Computed values

Formula, Space group, Case, Theory, Result, observed
Tl2O, R-3m, "sheet, 2 layers", optB86b-vdW, electron affinity (EA) 3.9 eV, -
magnesium oxide, No. 225, "Fe on the Mg site, 1 in 27", DFT-PBE, calculated largest Eg near the Fermi energy 1.440 eV; calculated energy gap between occupied and unoccupied states 0.000 eV, undoped MgO (Fm-3m): band gap 7.83 eV